hP12-WB2 (P63/mmc), Li substituting for W, 1 in 16 / DFT (PBEsol) / density of states within about 0.4 eV of the Fermi level 0.259 states/eV per atom
Co2 Ni5 Pt5 (No. 12) / hybrid DFT (HSE06) / density of states within about 0.4 eV of the Fermi level 0.375 states/eV per atom / spin polarisation near the Fermi level -37.37 % / largest spin moment on one atom 2.324 μB
Bi1 C3 Ti4 (No. 166) / r²SCAN+SOC / volume 13.1 Å³ per atom
Mo2 Ru1 V3 (010) surface (No. 65), 19.2 Å thick film / r²SCAN+D3(BJ)-ATM / surface energy 3.20 J/m²
Hg2 Se4 Te1 Zn3 (No. 160) / DFT (LDA) (remark: doubtful: it includes the strain energy of another functional's geometry) / energy of formation -0.37 eV per atom
Ba2TlNbO6 (R-3) / hybrid DFT (HSE06) / calculated widest gap near the Fermi level 3.701 eV / calculated gap between filled and empty levels 3.701 eV
B2 La3 N4 (100) surface (No. 71), 3.6 Å thick film / HSEsol+SOC / density of states within about 0.2 eV of the Fermi level 0.387 states/eV per atom
Co1 Ni2 Pt2 (No. 107), Pb on the Pt site (PbPt) (next to 4 Co, 4 Ni and 4 Pt), 1 of 10 replaced / SOGGA11 (remark: doubtful: it includes the strain energy of another functional's geometry) / substitution energy 0.83 eV
Fe4 Mn2 Ni5 Pd1 (No. 10), Cr on the Mn site (CrMn), 1 of 4 replaced / DFT (PBEsol) (remark: doubtful) / lattice constant a 5.013 Å / lattice constant b 3.580 Å / lattice constant c 7.935 Å / mean distance from the doped site to its 12 nearest neighbours 2.510 Å / change in volume per atom 0.341 %
monoclinic tantalum ditelluride (No. 12), Sn on the Te site (SnTe) (site 1 of 3), 2.78% Sn doping / r²SCAN+D3(BJ) / lattice constant a 14.76 Å / lattice constant b 3.651 Å / lattice constant c 9.409 Å / mean distance from the doped site to its 3 nearest neighbours 2.893 Å / change in volume per atom -0.837 %
O8 Ti1 Zr3 (No. 215), Hf on the Ti site (HfTi), 1 of 4 replaced / DFT (r2SCAN) / lattice constant a 5.089 Å / mean distance from the doped site to its 4 nearest neighbours 1.992 Å / change in volume per atom 0.699 %
NiAu2Sn4 (C2/m), (001) surface, 17.3 Å film / DFT (r2SCAN) / density of states within about 0.2 eV of the Fermi level 0.398 states/eV per atom
Cd2HfTiO6 (R3) / DFT (r2SCAN) / volume 12.5 Å³ per atom
L21 DyAu2In, Lu on the Dy site (LuDy), 1 of 8 replaced / MACE-MPA-0 (machine-learned potential) / substitution energy 0.07 eV
Ba2 Cl6 Sr1 (No. 189), I on the Cl site (ICl) (12-fold site), 1 of 36 replaced / r²SCAN+D3(BJ)-ATM (remark: doubtful: it includes the strain energy of another functional's geometry) / substitution energy 1.75 eV
Al1 F6 Na1 Tl2 (No. 225) / HSEsol+SOC / calculated smallest direct gap 5.354 eV
Cl6 Na2 Sc1 Tl1 (No. 146), neutral Cl self-interstitial (Cl(i)), 40-atom supercell / DFT (r2SCAN) / calculated widest gap near the Fermi level 2.637 eV / calculated gap between filled and empty levels 0.444 eV
sodium gallate (NaGaO2) (No. 122) / DFT (r2SCAN) / energy of formation -2.08 eV per atom
Hf1 Se4 Te1 (No. 10), 2D form, 2-layer-thick film / rVV10 / electron affinity 4.82 eV
H8 Se3 Sr8 Te1 (No. 12) / DFT (r2SCAN) / mean electron mass 0.45 electron masses
Ni1 Pd1 Sn4 (001) surface (No. 14), 10.2 Å thick film / DFT (r2SCAN) / work function 4.26 eV
Al1 Ga5 N6 (No. 25), neutral N vacancy defect (VN) (site 4 of 4), 48-atom supercell / DFT (r2SCAN) / net spin moment of the cell 0.981 μB / largest spin moment on one atom 0.043 μB
Ni2GeS4 (Fd-3m) / PBEsol+DMFT / largest lasting moment of a d shell in the paramagnet 0.545 μB / largest instantaneous moment of a d shell 1.174 μB / mass enhancement of the quasiparticles 2.001
In1 Ni3 (311) surface (No. 221), 6.7 Å thick film / DFT (LDA) (remark: doubtful: it includes the strain energy of another functional's geometry) / surface energy 2.27 J/m²